{"formula": "Mg₄CdS₄Se", "sg": "I4̄m2", "xc": "DD-r2SCANH", "calculated E_gap [eV]": 4.57}
{"formula": "Cs2LiScCl6", "sg": "P-3m1", "case": "on the lattice of Cs2LiAlCl6", "xc": "HSEsol", "calculated E_gap [eV]": 5.42}
{"formula": "AgS2", "sg": "Cc", "xc": "HSE06", "calculated E_gap [eV]": 2.50}
{"formula": "Na2PtSe2", "sg": "Cmc21", "case": "-1.2% uniaxial strain along [010]", "xc": "HSE06", "calculated E_gap [eV]": 1.82}
{"formula": "SnAgNaMgS₄", "sg": "I4̄", "case": "uniaxial strain ε = +2.4% along [001]", "xc": "DD-RSH-CAM", "calculated E_gap [eV]": 3.36}
{"formula": "ordered Si₀.₅Ge₀.₁₂₅Sn₀.₃₇₅", "sg": "Pmm2", "case": "external pressure of 1 GPa", "xc": "LDA", "calculated E_gap [eV]": 0.00}
{"formula": "MgCN2", "sg": "R-3m", "case": "-1% biaxial strain in the (11-20) plane", "xc": "HSE12s", "calculated E_gap [eV]": 5.27}
{"formula": "TiGeSi₂O₈", "sg": "Immm", "xc": "DD-r2SCANH+SOC", "calculated E_gap [eV]": 4.41}